Computed values

Crystal, Symmetry, Case, lab value, Functional, Remark, Result
LiBSe2, I-42d, -1% uniaxial strain along [001], -, DFT-r2SCAN, -, theoretical smallest direct gap 2.364 eV
Ag (silver), Pm-3n, -, Ag (Fm-3m): density = 10.5 g/cm³ (bulk), DFT-r2SCAN, -, density 10.04 g/cm³; mean distance to the nearest neighbour 2.690 Å; lattice constant a 5.226 Å; mean distance from the Ag site to its first shell of neighbours 3.011 Å
MoNb2Si2, P4/mbm, -, -, PET-OMat-S (machine-learned potential), -, shear modulus (Hill average) 111.6 GPa; Young's modulus (Hill average) 282.3 GPa; elastic constant C11 343.4 GPa; elastic constant C12 146.6 GPa; elastic constant C13 134.9 GPa; elastic constant C33 288.8 GPa
Ta2SnO6, C2/c, +2% uniaxial strain along [010], -, DFT-PBEsol, -, "energy relative to the unstrained cell 2.266 meV/atom; uniaxial stress, positive in tension 2.872 GPa"
Hg3MgSSe3, P3m1, -, -, PET-OMat-S (machine-learned potential), without LO-TO splitting, highest zone-center phonon 275 cm-1
Co2Mo3NiSi3, P3m1, +2% uniaxial strain along [1-100], -, DFT-HSE06, -, "density of states within about 0.2 eV of the Fermi level 0.391 states/eV per atom; energy relative to the unstrained cell 1.120 meV/atom; uniaxial stress, positive in tension 1.633 GPa"
O6RuSb2Ti, C2/m, -, -, DFT-PBEsol, -, lowest optical phonon at the zone centre (negative if imaginary) -402.6 cm⁻¹
CaCd5Se6, C2/m, -, -, PET-OMat-S (machine-learned potential), -, lowest optical phonon at the zone centre (negative if imaginary) 34.98 cm⁻¹